Task: estimate the r2SCAN+rVV10 result for the reaction H(surface) + HF(g) → F(surface) + H2(g) on H-passivated Ge(111) (one H per top Ge atom) in which 7.2 H/nm² have been swapped for F (1.25 nm² surface cell) (remark: this method missed its lab check on metals).
Answer: mean energy change of the reaction on going from zero to this coverage -0.28 eV and interval-averaged reaction energy (coverage from 4.8/nm² to the current coverage) -0.16 eV

Q: What does r2SCAN give for a pair made of a vacant oxygen site and a tungsten-on-hafnium substitution in monoclinic hafnium oxide (O site, CN = 3 (Hf), d$_{avg}$ = 2.08 Å, M = 3 μB (q = -1), 2 μB (q = -2)) (remark: the spin is unsure; the carrier changes its orbital on the way; from an extrapolated curve; such barriers missed their lab check, and real ones can be far lower)?
A: The ΔE$_b$ for electron capture, q = -1 (classical, from potential energy curves along the configuration coordinate) is 0.03 eV.

Task: estimate the HSE06 result for Sn on Zn's site in zinc-blende ZnS in F-43m (in its lowest form at each charge) (remark: not checked against measurements).
Answer: hydrostatic strain-induced shift in formation energy for charge state q = 0 at ΔV/V = -1.5% 158 meV, hydrostatic strain-induced shift in formation energy for charge state q = 0 at ΔV/V = +1.5% -154 meV, formation energy at -2% (001) biaxial strain relative to the unstrained crystal, q = 0 162 meV, formation energy at +2% (001) biaxial strain relative to the unstrained crystal, q = 0 -180 meV, formation energy change ΔE$_{form}$ of the defect in charge state 0 (uniaxial stress ∥ [110], -1% strain) 32 meV and formation energy change ΔE$_{form}$ of the defect in charge state 0 (uniaxial stress ∥ [110], +1% strain) -56 meV

Task: estimate the r2SCAN+rVV10 on rev-vdW-DF2 geometries result for an ordered monolayer of the thiol C11H24OS (R-SH → RS* + ½ H2, R = 11-hydroxyundecyl) on clean Rh(111) (molecules packed at 4.6 per nm², 2 to a cell) (remark: not checked against measurements).
Answer: monolayer formation energy per molecule from the uncoated substrate and the vapor (negative values favorable) -3.15 eV and work function Φ of the uncoated substrate 5.25 eV

Q: What does LAK on r2SCAN geometries give for an O atom (bonded to 4 Zn; 3.10 Å from the defect) at interstitial H (charge +1; as a hydroxyl; nearest metals Zn at 2.3 Å, Zn at 2.4 Å, Zn at 2.5 Å, Zn at 2.5 Å and Zn at 2.8 Å) in amorphous indium zinc oxide with an atomic In:Zn ratio of 1:5 (remark: such values missed their lab check; a learned potential made the glass; the sign means little, as η is near 1)?
A: The oxygen-17 quadrupolar coupling C_Q is -1.81 MHz.

Task: estimate the RPBE on rescaled r2SCAN geometries result for a self-supporting film (orientation (001), thickness 1.84 nm) of palladium monosilicide (PdSi) in Pnma (atomic layers: 24, termination: Si on Pd (both faces), unrelaxed first interlayer spacing: 0.73 Å, temperature: 300 K, current direction: [010]) (remark: not checked against measurements).
Answer: width-normalised ballistic conductance for a chemical potential shift of -0.2 eV 12.1 G₀/nm, width-normalised ballistic conductance for a chemical potential shift of -0.1 eV 11.3 G₀/nm, width-normalised ballistic conductance for a chemical potential shift of +0.1 eV 10.9 G₀/nm and width-normalised ballistic conductance for a chemical potential shift of +0.2 eV 10.8 G₀/nm

Q: What does RPBE//rev-vdW-DF2 give for the reaction Cu(CH3N(CH3)CH2C(CH3)O)(dmap)* → Cu(dmap)* + CH3N(CH3)CH2C(CH3)O* on Al/Cu-terminated η2-CuAl(001) (axes b < c < a) (dmap: 1-dimethylamino-2-propoxide) (remark: the saddle has no imaginary mode on a rigid slab)?
A: The E$_{TS}$ − E$_{IS}$, with the adsorbed reactant as initial state is 0.72 eV.

Q: What does ωB97M-V/SMD//B3LYP-D4 give for the intermediate in the aqueous cleavage of the Si-C bond of Si(OH)3-C6H5 (a cluster model of a low-k film, as made or after a plasma) by HF (3 further explicit waters, etchant at 1 mol/L, direct path with no adduct; at this point: with the bond whole)?
A: The Wiberg bond index (WBI) for the Si-C bond to the departing group is 0.27, the intrinsic atomic orbital (IAO) charge on the Si center is 1.91 e and the intrinsic atomic orbital (IAO) charge of the departing carbon is -0.36 e.